Cu₂ZnSnSeTe₃ (010) [Cm, No. 8], 8.5 Å film by GAM (remark: doubtful: it includes the strain energy of another functional's geometry) -> surface energy 0.33 J m⁻²
Cu3AgCd2I8 [C2] by PET-OMat-S (machine-learned potential) -> E_f -0.48 eV per atom
Li2CdGe [Fm-3m], neutral Cd-on-Li antisite, 32-atom cell, from the pure elements by LAK (remark: doubtful: it includes the strain energy of another functional's geometry) -> energy of formation 1.08 eV
NaAlP₂Se₆, arsenic incorporated on the phosphorus sublattice in a sheet, 12.5% As by GGA-PBEsol -> CBM depth below vacuum 4.10 eV
TiNb2Mo3 [Cmm2], (100) surface, 9.5 Å film by r²SCAN -> average distance from each atom to its closest neighbor 2.623 Å, separation of the film's two opposite outermost atomic planes 7.911 Å, closest atom–atom distance 2.436 Å
InAl2BP4 [Pm], Sn substituting for P (site 4 of 4), 1 in 16 by r²SCAN -> lattice parameter a 6.656 Å, unit-cell parameter b 3.801 Å, c 6.720 Å, average bond length at the dopant site (4 nearest neighbors) 2.585 Å, ΔV/V (per-atom volumes) 1.929 %
SbAsP6 [R3] by r²SCAN+D3(BJ) (remark: doubtful) -> m_h* (harmonic average over directions) 0.553 m0
Ca3MgIn4 [P4/mmm], (110) surface, 7.9 Å film by HSE (remark: doubtful: the cell's symmetry or starting geometry may have kept it from a lower structure) -> workfunction 3.49 eV
BaMnP [P4/nmm] by GGA-PBEsol -> bulk elastic modulus 36 GPa
chalcopyrite AgAlTe₂ by r²SCAN -> lattice parameter a 6.375 Å, c 12.10 Å [experiment: a = 6.309, c = 11.85 Å (chalcopyrite, 298 K)]
Sc₄Hf₃ZrN₈ [R3̄m, No. 166], phosphorus incorporated on the nitrogen sublattice (next to 2 Hf, 3 Sc and 1 Zr), 1 in 16 by r²SCAN -> lattice parameter a 6.460 Å, c 15.85 Å, average bond length at the dopant site (6 nearest neighbors) 2.408 Å, ΔV/V (per-atom volumes) 3.484 %
GaPb₁₅S₈Te₈ [Cm, No. 8] by GGA-PBEsol -> lattice parameter a 14.79 Å, unit-cell parameter b 17.00 Å, c 10.57 Å
Sr₄Ag (001) [I4/m, No. 87], 8.1 Å film by r²SCAN -> workfunction 2.65 eV
In₂GaAs₂Sb [Pmm2, No. 25], tin incorporated on the gallium sublattice (next to 4 As), 1 in 4 by r²SCAN -> lattice parameter a 4.365 Å, unit-cell parameter b 4.381 Å, c 18.46 Å, average bond length at the dopant site (4 nearest neighbors) 2.697 Å, ΔV/V (per-atom volumes) 2.829 %
LaIrSbO6 [P312], (11-20) surface, 10.6 Å film by HSEsol -> total magnetic moment per atom 0.11 μB/atom
CaNi₄O₈ [R3̄m, No. 166], tellurium incorporated on the nickel sublattice (site 1 of 2), 1 in 8 by PBEsol+DMFT -> maximum PM-phase persistent d-shell moment 1.775 μ_B, largest instantaneous d-shell magnetic moment 1.843 μ_B
C54 RuAl₂, manganese incorporated on the ruthenium sublattice, 6.25% Mn by r²SCAN (remark: doubtful: a missing or small moment may come from starting with too little spin, or none) -> lattice parameter a 4.692 Å, unit-cell parameter b 7.966 Å, c 8.796 Å, average bond length at the dopant site (10 nearest neighbors) 2.602 Å, ΔV/V (per-atom volumes) -0.330 %
2H-SnS₂ [P3̄m1, No. 164], nickel incorporated on the tin sublattice, 1 in 9 by r²SCAN (remark: doubtful: it includes the strain energy of another functional's geometry) -> energy of substitution 1.11 eV
Au₂Ag₈Zn (001) [C2/m, No. 12], 12.3 Å film by r²SCAN -> electronic density of states near the Fermi level (within about 0.2 eV) 0.267 states/eV per atom
Ta4NbWP6 [Imm2] by GGA-PBEsol -> electronic density of states near the Fermi level (within about 0.4 eV) 0.237 states/eV per atom
LaI₂ [Cm, No. 8], neutral iodine vacancy (site 1 of 2), 36-atom cell by r²SCAN+D3(BJ) -> mean radial shift ⟨Δr⟩ of the defect's first neighbours (negative if inward) -0.139 Å, maximum atomic displacement in the host lattice 0.170 Å
IrB₃ (112̄0) [P6₃/mmc, No. 194], 7.3 Å film by PET-OMat-S (machine-learned potential) -> surface energy 2.14 J m⁻²
Rb₄SSe [R3̄m, No. 166], barium incorporated on the rubidium sublattice (10-fold site), 1 in 16 by r²SCAN -> lattice parameter a 5.617 Å, c 27.48 Å, average bond length at the dopant site (10 nearest neighbors) 3.708 Å, ΔV/V (per-atom volumes) 1.187 %
Y₂ZnSn [P1̄, No. 2], indium incorporated on the tin sublattice, 1 in 8 by HSE -> energy of substitution 0.84 eV